compound  symmetry  functional  result
PdPtSn2S6  Cm  r2SCAN+rVV10  electron band mass 0.46 m_0
PtTaTe4  P2/m, monoclinic  DFT (PBEsol)  average DOS within approximately ±0.2 eV of the Fermi level 0.600 states/eV per atom